crystal  symmetry  system  functional  electron mobility μ_n in the solar cell [cm2/V·s]  hole mobility μ_p in the solar cell [cm2/V·s]
cubic ordered In0.125Ga0.875As  #216  -  AMSET (on r2SCAN's bands)  9990.3  294.0
monoclinic KSbO2  #15  light: 405, lifetime: 1, gap: HSE06, bands: semilocal  AMSET (on r2SCAN's bands)  25.7  3.9
monoclinic Li2Mg4BiSbTe2  #8  light: sun, lifetime: 1, gap: HSE06, bands: semilocal  AMSET (on r2SCAN's bands)  122.4  116.0
tetragonal Ba4Sb2Te  #122  light: 638, lifetime: 1, gap: G0W0, bands: semilocal  AMSET (on r2SCAN's bands)  20.5  35.1
tetragonal ordered Mg0.25Hg0.25Zn0.5Te  #82  light: sun, lifetime: 1, gap: HSE06, bands: semilocal  AMSET (on r2SCAN's bands)  382.2  42.6
tetragonal Sr4PbTe5 (strontium lead telluride)  #87  light: 638, lifetime: 1, gap: HSE06, bands: semilocal  AMSET (on r2SCAN's bands)  30.6  8.9
tetragonal CuGa3P2S2  #115  light: 638, lifetime: 1, gap: HSE06, bands: semilocal  AMSET (on r2SCAN's bands)  745.9  64.3
orthorhombic ordered In0.25Ga0.75N  #31  -  AMSET (on r2SCAN's bands)  1743.6  58.8
rhombohedral ZnGa2Al2As4S  #160  light: 638, lifetime: 1, gap: HSE06, bands: semilocal  AMSET (on r2SCAN's bands)  1322.2  201.8